Computed values

- gold silver bromide (AuAgBr5) in No. 12, biaxially strained by +1.6% in the (100) plane, cell otherwise fixed: HSE06+D3(BJ) (remark: doubtful: the k-mesh, or the interpolation on it, may be too coarse) D(E) averaged from about 0.2 eV below to about 0.2 eV above E_F 0.074 states/eV per atom
- Pt8Zr in I4/mmm: BLYP D(E) averaged from about 0.2 eV below to about 0.2 eV above E_F 1.046 states/eV per atom